Crystal, Symmetry, System, Theory, Remark, Result
C12H16Cl2AuN4O2, #2, +1.6% biaxial strain parallel to (001), rVV10, -, "ΔE vs. the undeformed cell 0.356 meV per atom; average in-plane normal stress (+ tensile, − compressive) 0.339 GPa"
Ba2FeO5, I4mm, spins 120° spiral, PBEsol, -, largest local magnetic moment (spin contribution) 1.519 μ_B; energy relative to the FM-initialized state -0.662 meV per Fe atom
RuPdBaGe2, #119, -, MACE-MPA-0 (machine-learned potential), without LO-TO splitting, highest Γ-point phonon frequency 224 1/cm
Pb5STe4, Imm2, -, r2SCAN, -, electron band mass 0.70 m_e